| formula | space group | theory | ΔHf [eV/atom] |
|---|---|---|---|
| BaCaSnAs2 | Cmc2_1 | PBEsol | -0.88 |